Computed values

DFT-PBEsol gives barium lead titanium oxide (BaPbTi2O6) (P4/mmm, no. 123) (at 5 GPa) an a-axis length of 3.915 angstrom, a lattice parameter c of 7.819 angstrom, a density of 7.430 g/cc, a ⟨dNN⟩ of 2.112 angstrom, a shortest bond length from Ti to its first coordination sphere of 1.933 angstrom and a d_max from Ti to its first coordination shell of 1.977 angstrom.

DFT-PBE gives the Ru-Cu compound RuCu3 (Fm-3m, no. 225) a V/N of 13 A^3/atom.